{"formula": "gaseous RuCl2(CO)4", "case": "name: tetracarbonyldichlororuthenium", "xc": "ωB97M-V//ωB97X-D3(BJ)", "remark": "not checked against measurements", "ionization energy without geometry relaxation [eV]": 9.64, "AIE [eV]": 9.16, "vertical electron affinity EA_v [eV]": 0.64, "EA (adiabatic, anion made up of loosely associated fragments) [eV]": 1.68, "VDE (fragmented anion, loosely held together) [eV]": 3.21}
{"formula": "antipolar HfO2 (orthorhombic, Pbca, No. 61) with an overall Zr cation-site occupancy of 75% and dopants filling consecutive cation planes in sequence parallel to the polar phase's ac plane", "case": "fully relaxed Zr24Hf8O64 supercell", "xc": "LDA", "remark": "not checked against measurements", "energy above the polar orthorhombic phase (Pca2_1) [meV per formula unit]": -14.5}
{"formula": "a-Al2O3 on a-InGaZn4O7", "case": "model's 3 O atoms bonded to two Zn and one Ga in the amorphous InGaZn4O7 in a stack", "xc": "PBEsol on HSE06 geometries", "remark": "atoms' shifts narrowly missed their lab check; one small model of the interface", "mean initial-state ΔBE(O 1s) relative to the a-InGaZn4O7 interior average [eV]": -0.38, "minimum initial-state O 1s core-level shift relative to the mean line inside the amorphous InGaZn4O7 [eV]": -0.61, "maximum initial-state O 1s core-level shift relative to the mean line inside the amorphous InGaZn4O7 [eV]": -0.27}
{"formula": "gallium mononitride", "case": "Mg_i", "xc": "r²SCAN", "magnesium Bader net charge at a total defect charge of +2 [e]": 1.69}
{"formula": "gaseous MoEtCl4", "case": "name: tetrachloro(ethyl)molybdenum", "xc": "binary-encounter-Bethe (BEB) theory on Hartree-Fock orbitals with an ωB97M-V threshold", "remark": "not checked against measurements; Hartree-Fock's electronic state may differ from DFT's", "Maxwellian electron-impact ionization rate coefficient at Te = 2 eV [m³/s]": 4.3e-16, "Maxwellian electron-impact ionization rate coefficient at Te = 3 eV [m³/s]": 3.7e-15, "Maxwellian electron-impact ionization rate coefficient at Te = 5 eV [m³/s]": 2.6e-14, "Maxwellian electron-impact ionization rate coefficient at Te = 10 eV [m³/s]": 1.4e-13}
{"formula": "elementary step SiF(CH3)2* + * → SiFCH3* + CH3* on Ru(0001)", "xc": "RPBE//rev-vdW-DF2", "forward activation barrier from the adsorbed reactant [eV]": 0.25}
{"formula": "amorphous In-Ga-Zn oxide (In:Ga:Zn = 2:3:1)", "case": "In atom (bonded to 6 O; to 5 O without the defect; 3.54 Å from the defect) at an O vacancy holding one H (charge +1; as H on metal; the missing O was bonded to 2 In, 1 Ga and 1 Zn; nearest metals Ga at 1.8 Å, In at 2.1 Å, Zn at 2.5 Å, In at 2.5 Å and In at 3.6 Å)", "xc": "r²SCAN", "remark": "not checked against measurements; a learned potential made the glass; without the cell's charged background, about 0.2 eV higher per unit of positive charge; with the core hole its sign may differ", "initial-state ΔBE(In 1s) vs. the In mean in the defect-free film [eV]": 0.06, "initial-state chemical shift of the In 1s XPS binding energy from the same atom's defect-free value [eV]": 0.10}
{"formula": "interstitially incorporated Ru in amorphous La2O3", "case": "total charge +2, sample mean over the set of cells", "xc": "r²SCAN", "remark": "a learned potential made the glass; a saddle is unconfirmed", "Bader charge of ruthenium (Ru) at the saddle point of the diffusion hop [e]": 0.94, "total magnetization at the diffusion saddle point [Bohr magnetons]": 2, "minimum Ru–neighbour separation at the saddle point of the migration path [Å]": 1.96, "strain energy of the glass at the transition state of migration [eV]": 4.61}
{"formula": "hydroxylated monoclinic ZrO2(-111), with 4.5 bridging OH per nm²", "case": "reaction [C4H8O]H* + MoO2Cl2 → [C4H8O]MoOCl2(OH)* at a full inhibitor layer of butanal (bound by butanal + H* → C4H9O*; 3.0 per nm²), less one molecule per cell,, 1.33 nm² cell, gas at 10 Pa", "xc": "transition-state theory on optB88-vdW//r2SCAN+rVV10", "remark": "not checked against measurements; the product can fall back, so it assumes a further step that takes 1 s; with estimated vibrations", "log10 of the net turnover frequency in s⁻¹ at 250 °C, neglecting competing reactions": -18.7, "log10 of the net turnover frequency in s⁻¹ at 400 °C, neglecting competing reactions": -14.6, "log10 of the net turnover frequency in s⁻¹ at 550 °C, neglecting competing reactions": -14.0}
{"formula": "gas-phase reaction TeBr2 + H2O → TeBr(OH) + HBr", "xc": "PBE0-D3(BJ)", "remark": "not checked against measurements", "reaction enthalpy ΔHr at T = 298 K [kJ mol⁻¹]": 75.4, "molar reaction entropy Δ_rS_m at 298 K and 1 bar [J/(mol K)]": 4}
{"formula": "clean Si(001)-2×1 with rebonded SB steps", "case": "reaction SiCl2(g) → SiCl2* (addition to dangling bonds; the Si atom bridges the two sites) at two neighbouring rebonded atoms at a step's foot (bare Si and bare Si), 4.73 nm² cell", "xc": "r2SCAN+rVV10", "remark": "not checked against measurements; a structure isn't fully relaxed; the steps were kept buckled, though a level form with spins is lower in some methods", "ΔE_rxn from the separated reactants to the product [eV]": -3.21}
{"formula": "pristine (010) facet of β-phase Ga2O3", "case": "surface Ga atom (bonded to 3 O; 0.4 Å below the surface's top heavy atom; one of 4 alike)", "xc": "r2SCAN ΔSCF on r2SCAN+rVV10 geometries", "remark": "its lab check passed, but had no case like this; the surface is metastable, as it has a lower form; its calibration, in a metal, may not carry over", "Ga 2p3/2 core ionization energy (vacuum-level reference, calibrated using one measured peak) [eV]": 1123.61}
{"formula": "the reaction vtms* → Si(CH3)3* + CH2CH* on Al-terminated θ-CuAl2(001)", "case": "vtms: vinyltrimethylsilane, SiC5H12", "xc": "RPBE//rev-vdW-DF2", "forward activation barrier from the adsorbed reactant [eV]": 1.34, "transition-state energy relative to the gas-phase reactant [eV]": 0.80}
{"formula": "amorphous In-Ga-Zn-O (In:Ga:Zn = 10:1:1)", "case": "O atom (bonded to 4 In; 2.93 Å from the defect) at an O vacancy holding one H (charge +1; as H on metal; the missing O was bonded to 3 In; nearest metals In at 1.9 Å, In at 2.2 Å, In at 2.8 Å, In at 3.3 Å and In at 3.6 Å)", "xc": "LAK on r2SCAN geometries", "remark": "such values missed their lab check; a learned potential made the glass", "¹⁷O C_Q [MHz]": 2.88}
{"formula": "Rh2Si (110) surface", "sg": "Pnma, no. 62", "case": "outer planes as cut: Rh/Rh/Rh/Si at depths of 0.0/0.2/0.6/0.8 Å, axes: 5.5 × 3.9 × 7.4 Å", "xc": "RPBE//rev-vdW-DF2", "remark": "not checked against measurements", "work function [eV]": 4.43}
{"formula": "gaseous CoCp", "case": "name: (cyclopentadienyl)cobalt", "xc": "ωB97M-V//ωB97X-D3(BJ)", "ionization energy without geometry relaxation [eV]": 6.71, "AIE [eV]": 6.74}
{"formula": "amorphous In-Ga-Zn-O (In:Ga:Zn = 2:1:2)", "case": "In atom (bonded to 5 O; to 6 O without the defect; 2.60 Å from the defect) at an O vacancy holding two H (charge +2; as one H on metal and a hydroxyl; the missing O was bonded to 2 In, 1 Ga and 1 Zn; nearest metals Zn at 1.9 Å, In at 2.2 Å, Ga at 2.4 Å, In at 2.6 Å and Zn at 3.2 Å)", "xc": "r²SCAN", "remark": "not checked against measurements; a learned potential made the glass; without the cell's charged background, about 0.2 eV higher per unit of positive charge; with the core hole its sign may differ", "initial-state ΔBE(In 1s) vs. the In mean in the defect-free film [eV]": 0.28, "initial-state chemical shift of the In 1s XPS binding energy from the same atom's defect-free value [eV]": 0.55}
{"formula": "oxygen-vacancy–fluorine complex near the interface of an amorphous SiO2 film on amorphous InGaZnO4", "case": "at a depth of 5.6 Å in amorphous SiO2 from interface 1", "xc": "HSE06", "remark": "one site in one model; includes a wider rearrangement of the stack; not checked against measurements", "energy to release F to an interstitial site 3.8 Å into amorphous SiO2, Fermi level at the VBM of amorphous InGaZnO4 [eV]": 1.90}
{"formula": "gas-phase reaction NiI2 → NiI + I", "xc": "a collision-limit estimate on CCSD(T)//PBE0-D3(BJ)", "remark": "not checked against measurements; spin-orbit coupling is treated only roughly; the program warned about an electronic state", "log10 of the upper limit to the high-pressure-limit rate constant (s⁻¹) at 200 °C": -8.2, "log10 of the upper limit to the high-pressure-limit rate constant (s⁻¹) at 300 °C": -3.9, "log10 of the upper limit to the high-pressure-limit rate constant (s⁻¹) at 400 °C": -0.9}
{"formula": "organosilicate glass (SiCOH) with one methyl group to three Si (modelled as Si30C10O55H30)", "case": "one CO2 molecule, at one cell's bottleneck, centred 2.36 Å from the nearest atom of the undisturbed glass, closest contact O to H 2.35 Å", "xc": "r2SCAN+rVV10", "remark": "not checked against measurements; the glass is a bond-switching model; one of the path's saddles is unconfirmed, so the barrier may be too low", "overall permeation barrier along the optimal minimum-energy path (MEP) through the glass, referenced to the isolated gas species [eV]": 0.41, "diffusion barrier (highest point on the lowest-barrier path through the glass, relative to the lowest-energy site) [eV]": 0.88, "ZPE correction to the activation energy of permeation [eV]": 0.04}
{"formula": "H interstitial defect in a low-density amorphous InGaZnO4 network (4.75 g cm⁻³)", "case": "averaged over samples, Fermi level at EC, chemical potential from ½H2", "xc": "HSE06", "remark": "a learned potential made the glass; the activation energy is too high, to judge by measurements", "formation energy of the most stable site plus percolation barrier for migration, charge +1 [eV]": 0.61}
{"formula": "post-reactive complex for ReCl5 + AlH3 → ReHCl4 + AlH2Cl (ligand exchange, gas phase)", "case": "spin triplet", "xc": "PW6B95-D3(BJ)//ωB97X-D3(BJ)", "remark": "not checked against measurements; strong spin-orbit coupling is left out", "ΔH_298 with respect to the isolated reactants [kJ mol⁻¹]": -278.0}
{"formula": "La,Ta-codoped polar orthorhombic HfO2 (Pca2₁) with 6.25% La and 6.25% Ta on the cation sites", "case": "fully relaxed Hf28La2Ta2O64 supercell, one special quasi-random structure", "xc": "r²SCAN", "average clamped static dielectric constant": 23.7, "static dielectric constant for E ∥ a (long axis), clamped cell": 20.7, "ε22^S (static)": 26.2, "static k value along the polar c axis at fixed strain": 24.1}
{"formula": "Al7BN8", "sg": "Cm, no. 8", "case": "Ta_B, alloy with ordered site occupancies", "xc": "DD-RSH-CAM", "remark": "a further charge may be stable", "highest stable defect charge state [e]": 2}
{"formula": "CsCl-type LuAu", "case": "geometry optimized at the r²SCAN level", "xc": "HSE06 + Boltzmann transport with a constant relaxation time", "remark": "the same calculation in r2SCAN missed its lab check on Hall coefficients for a constant mean free path", "weak-field ordinary Hall coefficient at 295 K [×10⁻¹⁰ m³/C]": 0.736}
{"formula": "gaseous CuEt", "case": "name: ethylcopper", "xc": "r2SCAN-D4//ωB97X-D3(BJ)", "remark": "not checked against measurements", "ionization energy without geometry relaxation [eV]": 8.27, "AIE [eV]": 8.05, "vertical electron affinity EA_v [eV]": 0.45, "adiabatic electron affinity (EA_a) [eV]": 0.49, "anion vertical detachment energy [eV]": 0.54}
{"formula": "an isolated pair of neutral Ca and Nb atoms", "case": "lowest electronic state found, spin-unrestricted", "xc": "scalar-relativistic r2SCAN", "total spin squared ⟨S²⟩ at an interatomic distance of 2 Å": 8.94, "total spin squared ⟨S²⟩ at an interatomic distance of 2.2 Å": 9.17, "total spin squared ⟨S²⟩ at an interatomic distance of 2.4 Å": 9.27}
{"formula": "NH2⁺ formation by elimination of neutral GeF(NH2) from gas-phase GeF(NH2)2⁺", "xc": "ωB97M-V//ωB97X-D3(BJ)", "remark": "not checked against measurements", "E_diss at 0 K [eV]": 5.32}
{"formula": "HfSi2", "sg": "Cmcm", "case": "interstitial Si, in an open site, not as a dumbbell, lowest such form found", "xc": "r2SCAN + dilute-defect thermodynamics", "remark": "not checked against measurements", "apparent defect formation energy at 300 °C, stoichiometric composition [eV]": 3.54, "effective formation energy at 300 °C with 0.2 at.% excess Hf [eV]": 4.17, "effective formation energy at 300 °C with 0.2 at.% excess Si [eV]": 3.23}
{"formula": "titanium-doped o-Hf0.5Zr0.5O2 (Pbcn), dopant content 12.5% of cation sites", "case": "fully relaxed Hf14Zr14Ti4O64 supercell, one special quasi-random structure", "xc": "r2SCAN+rVV10", "cell volume divided by the number of cation sites [Å3]": 35.68}
{"formula": "gallium monoarsenide", "case": "nearest-neighbor V_Ga–N_As pair, charge -1, spin 1, about Cs symmetry, nucleus: As with 4 Ga at 2.45 to 2.48 Å, 4.08 Å from the atom with the most spin, mean of 2 alike", "xc": "DD-PBE0 on HSE06 geometries", "⁷⁵As nuclear quadrupole coupling constant [MHz]": 12.2, "spin density integrated over the atom's Voronoi cell [electrons]": 0.046}
{"formula": "amorphous SiO2 with 4.1 OH per nm²", "case": "reaction O-H* + MoCl5 → O-MoCl4* + HCl at a full inhibitor layer of CF3COOH (bound by CF3COOH + OH* → C2O2F3* + H2O; 3.4 per nm²), less one molecule per cell,, 1.45 nm² cell, gas at 10 Pa", "xc": "transition-state theory on r2SCAN+rVV10", "remark": "not checked against measurements; one patch of a glass that a learned potential made; the slab has a lower form; with estimated vibrations", "log10 of the net turnover frequency in s⁻¹ at 250 °C, neglecting competing reactions": -3.9, "log10 of the net turnover frequency in s⁻¹ at 400 °C, neglecting competing reactions": -3.2, "log10 of the net turnover frequency in s⁻¹ at 550 °C, neglecting competing reactions": -2.8}